Calculated properties

r²SCAN+D3(BJ) gives Hg$_{2}$SnTe$_{5}$Zn$_{2}$ [R3m] a formation energy per atom of -0.24 eV atom⁻¹.

DFT-PBEsol predicts that N$_{4}$Zr$_{3}$ [C2/m] has a formation energy per atom of -1.67 eV atom⁻¹.

RPA@r²SCAN predicts that WMoS2Se2 [P-6m2] has a formation energy per atom of -0.86 eV atom⁻¹.

DFT-r2SCAN predicts that Ta2W2Al [I4/mmm] has a formation energy per atom of -0.07 eV atom⁻¹.

r²SCAN+SOC predicts that N$_{2}$TaTi [P321] has a formation energy per atom of -1.49 eV atom⁻¹.

DFT-PBEsol predicts that Al$_{2}$PtRh [Fm-3m] has a formation energy per atom of -1.00 eV atom⁻¹.

PET-MAD-S 1.6+D3(BJ) (machine-learned potential) predicts that S$_{4}$Sc$_{2}$Sr [I422] has a formation energy per atom of -2.13 eV atom⁻¹.

DFT-PBEsol predicts that AuHfPd$_{4}$ [F-43m] has a formation energy per atom of -0.44 eV atom⁻¹.